Q: What does r²SCAN give for trigonal ordered Ge0.375Si0.625C (P3m1, trigonal)?
A: The calculated energy gap is 1.8 eV.

Q: What does rev-vdW-DF2 give for trigonal Sn2Sc2Te5 (P-3m1, trigonal) (remark: doubtful: the gap is so narrow that the bands may be crossed or inverted)?
A: The calculated energy gap is 0.1 eV.

Task: estimate the r²SCAN+D3(BJ) result for Hf2TiS5Se (Cm) (+4.5% uniaxial strain along [100]).
Answer: calculated energy gap 0.7 eV

Task: estimate the PBEsol+D3(BJ) result for Mg2ZnO3 (P-6m2).
Answer: calculated energy gap 2.0 eV

Task: estimate the HSEsol result for CuScSi2O6 (R32).
Answer: calculated energy gap 2.9 eV

Task: estimate the HSE result for trigonal magnesium orthogermanate (P-3m1, trigonal).
Answer: calculated energy gap 5.4 eV
In the lab, Mg2GeO4 (spinel, Fd-3m) shows an optical gap of 5.1 eV (film, spectroscopic ellipsometry).

Q: What does SCAN give for orthorhombic BaMgCdSb2 (F222, orthorhombic)?
A: The calculated energy gap is 0.2 eV.

Task: estimate the optB88-vdW result for TlCdInI6 (P312).
Answer: calculated energy gap 1.1 eV

Q: What does r²SCAN give for cubic ordered Hf0.5Ti0.5Al2 (F-43m, cubic)?
A: The calculated energy gap is 0.0 eV.

Task: estimate the r²SCAN+rVV10+SOC result for C11b HfPd2.
Answer: calculated energy gap 0.0 eV

Q: What does HSE give for trigonal TiSTe (P-3m1, trigonal)?
A: The calculated energy gap is 0.0 eV.

Q: What does M06-SX give for tetragonal Sc2InYN4 (P4mm, tetragonal)?
A: The calculated energy gap is 1.7 eV.

Task: estimate the HSE result for Ti6HfAl (P-6m2) (+0.5% biaxial strain in the (0001) plane).
Answer: calculated energy gap 0.0 eV

Q: What does HSE12s give for ZrVNbN3 (P3m1)?
A: The calculated energy gap is 0.0 eV.

Q: What does HSE give for RbIBr2 (R-3m)?
A: The calculated energy gap is 2.8 eV.

Task: estimate the HSE result for zinc-blende magnesium selenide.
Answer: calculated energy gap 3.7 eV
In experiments on MgSe (F-43m), the band gap is 4.0 eV (zincblende).

Task: estimate the HSE06+D3(BJ) result for SbGaSe2Te (Cm) (remark: doubtful: it relaxed to a cell whose proportions differ from the given one's by over 8%).
Answer: calculated energy gap 0.0 eV

Q: What does r²SCAN-L give for tetragonal LuSi2TaO8 (I-4, tetragonal)?
A: The calculated energy gap is 3.6 eV.

Task: estimate the WC result for hexagonal sodium antimonide (P63/mmc, hexagonal) (pressurized to 2 GPa).
Answer: calculated energy gap 0.6 eV
Measurements on Na3Sb (α, P63/mmc) at ambient pressure find a band gap of 1.1 eV.

Q: What does GW (G0W0 from PBEsol) give for orthorhombic LaTaN2O (Pmc21, orthorhombic)?
A: The calculated energy gap is 1.8 eV.
Experimentally, LaTaN2O (perovskite) has an optical gap of 2.0 eV (powder, from absorption onset wavelength, diffuse reflectance).

Task: estimate the LDA result for tetragonal ZnNiP (I4/mmm, tetragonal).
Answer: calculated energy gap 0.0 eV

Task: estimate the HSE result for 1T-palladium diselenide.
Answer: calculated energy gap 0.0 eV
As measured, PdSe2 (distorted pyrite-type orthorhombic, Pbca) has a band gap of 0.4 eV.

Q: What does HSEsol give for orthorhombic MoRhAl (Imm2, orthorhombic) (at the lattice parameters of MoRhCu)?
A: The calculated energy gap is 0.0 eV.

Task: estimate the GGA-PBEsol result for CaYPt2 (P4/mmm) (+1.5% uniaxial strain along [001]).
Answer: calculated energy gap 0.0 eV

Task: estimate the HSE12 result for Hf4Au4InGa3 (P-43m).
Answer: calculated energy gap 0.9 eV

Task: estimate the GGA-PBEsol result for Cs2KSbF6 (Fm-3m).
Answer: calculated energy gap 4.1 eV

Q: What does r²SCAN+D3(BJ)-ATM give for monoclinic CsRbAuP (P21/m, monoclinic)?
A: The calculated energy gap is 0.9 eV.

Q: What does HSE give for tetragonal BaY3 (P4/mmm, tetragonal)?
A: The calculated energy gap is 0.0 eV.

Task: estimate the HSE result for GeSn2 (P3m1) (+4.5% uniaxial strain along [0001], other dimensions held).
Answer: calculated energy gap 0.0 eV

Q: What does HSE12s give for Ni2AuAl (P4/mmm)?
A: The calculated energy gap is 0.0 eV.

Q: What does HSE give for monoclinic gallium sesquisulfide (Cc, monoclinic) (pressurized to 2 GPa)?
A: The calculated energy gap is 3.1 eV.
Experiment gives Ga2S3 (Cc) at ambient pressure a band gap of 3.2 eV.

Q: What does GGA-PBEsol give for tetragonal MgCuAs (P4/nmm, tetragonal)?
A: The calculated energy gap is 0.0 eV.